Simulation summary

formula  system  theory  remark  change in transition-state energy from the clean surface, with both energies relative to the gas [eV]
reaction Ir(CH₂CHCH₂)(CO)₃* + O* → Ir(CH₂CHCH)(CO)₃* + OH* on Ir(111) precovered with 7.4 O per nm²  A = 1.61 nm²  optB88-vdW//rev-vdW-DF2  the same calculation in rev-vdW-DF2 missed its lab check on clean surfaces' barriers; the barrier may be far too high, as the path may not begin at the reactant's lowest pose; the clean surface was searched harder than the layer; the clean surface's cell may differ in width; it binds differently on the clean surface  2.24